Crystal & Symmetry & Theory & Result \\
\hline
Au₄CuY₅ & P4/mmm, tetragonal & r²SCAN & states at Fermi level with spin-orbit coupling 0.47 per eV per atom \\
Sr₂Sb₂O₂Se₃ & C2/m, monoclinic & r²SCAN & elastic constant (C11) 60.9 GPa; elastic constant (C12) 29.9 GPa; elastic constant (C13) 26.2 GPa; elastic constant (C22) 100 GPa; elastic constant (C23) 20.5 GPa; elastic constant (C33) 80.6 GPa \\